Simulation summary

According to r2SCAN+rVV10, Cu<sub>2</sub>MnSiTe<sub>4</sub> (I-42m) has a phonon contribution to the Helmholtz free energy (T = 50 K) of 26 meV per atom, a phonon contribution to the Helmholtz free energy (T = 100 K) of 20 meV per atom, a phonon contribution to the Helmholtz free energy (T = 200 K) of -4 meV per atom, a phonon contribution to the Helmholtz free energy (T = 298 K) of -39 meV per atom, a phonon contribution to the Helmholtz free energy (T = 600 K) of -190 meV per atom and a phonon contribution to the Helmholtz free energy (T = 1000 K) of -450 meV per atom.
According to DFT-r2SCAN, Sc<sub>2</sub>S<sub>3</sub> (scandium sulfide) (R-3) has a phonon contribution to the Helmholtz free energy (T = 50 K) of 42 meV per atom, a phonon contribution to the Helmholtz free energy (T = 100 K) of 40 meV per atom, a phonon contribution to the Helmholtz free energy (T = 200 K) of 27 meV per atom, a phonon contribution to the Helmholtz free energy (T = 298 K) of 5 meV per atom, a phonon contribution to the Helmholtz free energy (T = 600 K) of -105 meV per atom and a phonon contribution to the Helmholtz free energy (T = 1000 K) of -309 meV per atom.
At the r2SCAN+rVV10 level, Si<sub>2</sub>Te<sub>3</sub> (P-31m) shows a phonon contribution to the Helmholtz free energy (T = 50 K) of 29 meV per atom, a phonon contribution to the Helmholtz free energy (T = 100 K) of 23 meV per atom, a phonon contribution to the Helmholtz free energy (T = 200 K) of 0.0 meV per atom, a phonon contribution to the Helmholtz free energy (T = 298 K) of -34 meV per atom, a phonon contribution to the Helmholtz free energy (T = 600 K) of -182 meV per atom and a phonon contribution to the Helmholtz free energy (T = 1000 K) of -437 meV per atom.
According to r2SCAN+rVV10, Rb<sub>2</sub>LiRhBr<sub>6</sub> (rubidium lithium rhodium bromide) (P-3m1) has a phonon contribution to the Helmholtz free energy (T = 50 K) of 21 meV per atom, a phonon contribution to the Helmholtz free energy (T = 100 K) of 13 meV per atom, a phonon contribution to the Helmholtz free energy (T = 200 K) of -16 meV per atom, a phonon contribution to the Helmholtz free energy (T = 298 K) of -56 meV per atom, a phonon contribution to the Helmholtz free energy (T = 600 K) of -224 meV per atom and a phonon contribution to the Helmholtz free energy (T = 1000 K) of -507 meV per atom.
According to r2SCAN+U, ZnCoTi(PO<sub>4</sub>)<sub>3</sub> (R3c) has a phonon contribution to the Helmholtz free energy (T = 50 K) of 89 meV per atom, a phonon contribution to the Helmholtz free energy (T = 100 K) of 88 meV per atom, a phonon contribution to the Helmholtz free energy (T = 200 K) of 80 meV per atom, a phonon contribution to the Helmholtz free energy (T = 298 K) of 66 meV per atom, a phonon contribution to the Helmholtz free energy (T = 600 K) of -9 meV per atom and a phonon contribution to the Helmholtz free energy (T = 1000 K) of -160 meV per atom.
At the DFT-r2SCAN level, Sr<sub>2</sub>Cu<sub>2</sub>ZrSe<sub>5</sub> (strontium copper zirconium selenide) (C2/m) shows a phonon contribution to the Helmholtz free energy (T = 50 K) of 23 meV per atom, a phonon contribution to the Helmholtz free energy (T = 100 K) of 17 meV per atom, a phonon contribution to the Helmholtz free energy (T = 200 K) of -8 meV per atom, a phonon contribution to the Helmholtz free energy (T = 298 K) of -45 meV per atom, a phonon contribution to the Helmholtz free energy (T = 600 K) of -201 meV per atom and a phonon contribution to the Helmholtz free energy (T = 1000 K) of -467 meV per atom.
At the DFT-r2SCAN level, LiLaS<sub>2</sub> (lithium lanthanum sulfide) (P2<sub>1</sub>/c) shows a phonon contribution to the Helmholtz free energy (T = 50 K) of 39 meV per atom, a phonon contribution to the Helmholtz free energy (T = 100 K) of 36 meV per atom, a phonon contribution to the Helmholtz free energy (T = 200 K) of 21 meV per atom, a phonon contribution to the Helmholtz free energy (T = 298 K) of -5 meV per atom, a phonon contribution to the Helmholtz free energy (T = 600 K) of -124 meV per atom and a phonon contribution to the Helmholtz free energy (T = 1000 K) of -341 meV per atom.
According to DFT-r2SCAN, Sc<sub>5</sub>Ge<sub>4</sub> (scandium germanide) (Pnma) has a phonon contribution to the Helmholtz free energy (T = 50 K) of 32 meV per atom, a phonon contribution to the Helmholtz free energy (T = 100 K) of 30 meV per atom, a phonon contribution to the Helmholtz free energy (T = 200 K) of 13 meV per atom, a phonon contribution to the Helmholtz free energy (T = 298 K) of -15 meV per atom, a phonon contribution to the Helmholtz free energy (T = 600 K) of -142 meV per atom and a phonon contribution to the Helmholtz free energy (T = 1000 K) of -370 meV per atom.